crystal & space group & system & functional & remark & result & expt. \\
\hline
orthorhombic Sr$_2$ZnPAs & Cmc2$_1$ & - & PET-OMat-S (machine-learned potential) & without LO-TO splitting & top zone-centre optical mode 248 1/cm & - \\
Bi2SSe2 & - & sheet & HSE06 & - & calculated width of the largest electronic gap close to E$_F$ 1.540 eV; calculated E$_{gap}$ (HOMO-LUMO) 1.540 eV & - \\
AsSe2 & C2/m & sheet, 1 layer & r2SCAN+D3(BJ) & - & ionization energy 5.17 eV & - \\
Mg2BrI3 & Pm & sheet, 3 layers & rVV10 & - & calculated E$_g$ 3.30 eV & - \\
monoclinic SrAg$_4$Ge$_2$ & P2/m & point defect v$_{Ge}^{×}$, 28-atom supercell, referenced to the pure elements & r2SCAN & - & E$_f$ 0.94 eV & - \\
tetragonal Ti$_3$Ag(100) surface & P4/nmm & thickness t = 5.7 Å & r2SCAN & doubtful: the cells may differ in a second way, such as a distortion that only some of them made, so their differences needn't come from the stated change & E$_{vac}$ − E$_F$ 3.64 eV & - \\
K2MgCoH6 & P-3 & neutral H vacancy, 30-atom cell & LDA & - & average DOS within approximately ±0.4 eV of the Fermi level 0.203 states/eV per atom & - \\
scheelite CaWO$_4$ & - & - & r2SCAN & - & calculated smallest direct gap 4.490 eV & - \\
rhombohedral Y$_4$Ru$_2$Ag(10-11) surface & R-3m & thickness t = 8.2 Å & HSE06 & - & calculated E$_g$ 0.00 eV & - \\
tetragonal Cd$_2$SSe(110) surface & I-42d & thickness t = 8.4 Å & r2SCAN+D4 & - & EA 4.18 eV & - \\
trigonal YbZn$_2$As$_2$(11-20) surface & P-3m1 & thickness t = 4.1 Å & HISS & - & calculated E$_g$ 2.18 eV & - \\
cubic PtPS & P2$_1$3 & point defect Br$_{S}$, on 1 of 16 sublattice sites & r2SCAN & - & substitution energy 1.62 eV & - \\
tetragonal LiCuGa$_2$Se$_4$ & I-42m & point defect Te$_{Se}$, with 12.5% tellurium & HSE06 & - & calculated width of the largest electronic gap close to E$_F$ 1.181 eV; calculated E$_{gap}$ (HOMO-LUMO) 1.181 eV & - \\
tetragonal thallium tungsten bromide (Tl2WBr6) & I4/m, #87 & (101) facet, 11.7 Å film & PBEsol & - & E$_{vac}$ − E$_F$ 4.60 eV & - \\
Ti3AlC & Cmcm & neutral Al interstitial, 30-atom cell, from the pure elements & PET-OMat-S (machine-learned potential) & - & E$_f$ 2.65 eV & - \\
HfPd2P2 & P-3m1 & - & PBEsol & - & volume per atom 16.1 Å³ per atom & - \\
hexagonal TiAl$_2$(10-10) surface & P6$_3$/mmc & thickness t = 13.2 Å & PBEsol & - & average DOS within approximately ±0.2 eV of the Fermi level 0.650 states/eV per atom & - \\
rhombohedral Sc$_3$S$_2$(11-20) surface & R-3m & thickness t = 5.3 Å & MACE-MPA-0 (machine-learned potential) & - & surface energy γ 0.95 J/m² & - \\
orthorhombic BaPtPdAl$_2$ & Cmme & point defect Sr$_{Ba}$, on 1 of 6 sublattice sites & SevenNet-0 (machine-learned potential) & - & substitution energy -0.25 eV & - \\
orthorhombic Sr$_3$Ti$_2$RuO$_9$ & Cmmm & - & MS1 & - & average DOS within approximately ±0.4 eV of the Fermi level 0.126 states/eV per atom; DOS spin polarization near E$_F$ -67.83 %; maximum spin magnetic moment on a single atom 1.404 μB & - \\
orthorhombic Cu$_3$AsS$_4$ & Pmn2$_1$ & point defect Hg$_{Cu}$ (site 1 of 2), on 1 of 12 sublattice sites & PBEsol & - & substitution energy 0.88 eV & - \\
hexagonal Mn$_4$AuC$_2$As & P-6m2 & - & r2SCAN & - & unit-cell edge length a 2.989 Å; c-axis lattice parameter 12.22 Å & - \\
α-TiCl$_3$ & R-3 & - & LDA & doubtful: it includes the strain energy of another functional's geometry & enthalpy of formation -1.93 eV per atom & formation enthalpy = -691 kJ/mol (α, BiI3 type) \\
tetragonal BeGaAlSe$_4$ & I-4 & point defect Pb$_{Al}$, on 1 of 8 sublattice sites & r2SCAN & - & substitution energy 2.55 eV & - \\
Ba2LaRuO6 & R-3 & Zn substituting for Ru, 1 in 4 & PBEsol & not the ground state & substitution energy 2.78 eV & - \\
t-HfO$_2$ & - & point defect Fe$_{Hf}$, with 25% iron & HSE06 & - & unit-cell edge length a 3.555 Å; c-axis lattice parameter 5.206 Å; mean dopant–neighbour distance over the 4 closest atoms 1.797 Å; relative change in volume per atom -0.781 % & - \\
monoclinic Sn$_4$PbGe$_3$Se$_2$Te$_6$ & Pm & - & PBE0 & doubtful & calculated E$_g$ 1.08 eV & - \\
tetragonal LaRuIrP$_2$(100) surface & P4/nmm & thickness t = 8.4 Å & HSE06 & doubtful: it includes the strain energy of another functional's geometry & surface energy γ 1.57 J/m² & - \\
4H(b)-TaSe$_2$ & - & point defect Hf$_{Ta}$ (site 2 of 2), on 1 of 12 sublattice sites & r2SCAN+D3(BJ) & - & average DOS within approximately ±0.4 eV of the Fermi level 0.527 states/eV per atom & - \\
monoclinic SnMoSe$_3$Te & Pm & two-dimensional (2D) nanosheet, 1L nanosheet & HSE06 & - & average DOS within approximately ±0.2 eV of the Fermi level 0.178 states/eV per atom & - \\
CdHgTe2 & Pmn21 & - & PBE0 & doubtful: it includes the strain energy of another functional's geometry & energy relative to the composition-weighted average of CdTe and HgTe in their P42/mnm forms -0.168 meV/atom & - \\
monoclinic SnPt$_3$S$_8$ & P2/m & - & r2SCAN+D3(BJ) & - & volume per atom 19.9 Å³ per atom & - \\